formula & space group & system & functional & remark & result \\
\hline
SnSi$_2$ & Pm & - & DFT-LDA & - & calculated E$_{LUMO}$ − E$_{HOMO}$ 0.156 eV \\
HgO & P3221 & Co substituting for Hg, 16.7% Co & PBEsol+SOC & - & calculated E$_{LUMO}$ − E$_{HOMO}$ 0.000 eV \\
ordered In$_{0.2}$Ga$_{0.6}$Al$_{0.2}$Sb & P1 & neutral aluminum antisite on the gallium site (site 1 of 3), cell size N$_{atoms}$ = 30 & GGA-PBEsol & - & calculated E$_{LUMO}$ − E$_{HOMO}$ 0.193 eV; calculated widest band gap in the vicinity of the Fermi level 0.204 eV \\
PtCuPS$_2$ & Cmc2$_1$ & nickel dopant on a platinum site, 1 out of 6 & r2SCAN meta-GGA & - & calculated E$_{LUMO}$ − E$_{HOMO}$ 0.000 eV \\
ordered Si$_{0.5}$Ge$_{0.25}$Sn$_{0.25}$ & R3m & carbon dopant on a tin site (site 1 of 2), 1 out of 8 & HSE06 hybrid DFT & - & calculated E$_{LUMO}$ − E$_{HOMO}$ 0.056 eV \\
Hg$_2$Zn$_4$SeTe$_5$ & P3m1 & neutral tellurium vacancy (site 2 of 5), cell size N$_{atoms}$ = 48 & GGA-PBEsol & - & calculated E$_{LUMO}$ − E$_{HOMO}$ 0.170 eV \\
SrV$_2$P$_4$O$_{14}$ & P$\bar{1}$ & arsenic dopant on a phosphorus site (site 1 of 2), 1 out of 8 & HSE06 hybrid DFT & - & calculated E$_{LUMO}$ − E$_{HOMO}$ 3.167 eV; total spin magnetic moment of the cell 8 μ_B; largest atomic spin magnetic moment 1.638 μ_B \\
Li2Ti3O7 & P21/m & In substituting for Ti (site 3 of 3), 1 in 12 & DD-r2SCANH & - & calculated E$_{LUMO}$ − E$_{HOMO}$ 3.165 eV; total spin magnetic moment of the cell 1 μ_B; largest atomic spin magnetic moment 0.806 μ_B \\
Ruddlesden-Popper Sr$_3$Mn$_2$O$_7$ & - & - & r2SCAN meta-GGA & not the ground state; doubtful & calculated E$_{LUMO}$ − E$_{HOMO}$ 0.123 eV \\
K2RuF2Cl4 & #12 & neutral interstitial Ru (Ru_i), 36-atom cell & N12 & doubtful: the moment doesn't fit the electron count, so bands are partly filled on this k-mesh & calculated E$_{LUMO}$ − E$_{HOMO}$ 0.000 eV \\
ordered In$_{0.5}$Ga$_{0.5}$Se$_{0.25}$Te$_{0.75}$ & P3m1 & neutral tellurium vacancy (site 1 of 3), cell size N$_{atoms}$ = 32 & MS1 & - & calculated E$_{LUMO}$ − E$_{HOMO}$ 0.142 eV \\
CuCoNiO4 & Imma & - & vdW-DF-cx & - & calculated E$_{LUMO}$ − E$_{HOMO}$ 0.025 eV \\
Hf$_2$TiInN & P4/mmm & tungsten dopant on a titanium site, 1 out of 6 & HSE06 hybrid DFT & - & calculated E$_{LUMO}$ − E$_{HOMO}$ 0.000 eV \\
tialite (Al$_2$TiO$_5$) & - & copper dopant on an aluminum site, 1 out of 12 & DD-PBE0 & - & calculated E$_{LUMO}$ − E$_{HOMO}$ 3.188 eV \\
beta-cristobalite SiO$_2$ & I$\bar{4}$2d & iron dopant on a silicon site, 1 out of 8 & GGA-PBEsol & - & calculated E$_{LUMO}$ − E$_{HOMO}$ 0.748 eV \\
CdSn5Se6 & C2/m & neutral Sn-on-Se antisite (site 2 of 2), 36-atom cell & GGA-PBEsol & - & calculated E$_{LUMO}$ − E$_{HOMO}$ 0.000 eV \\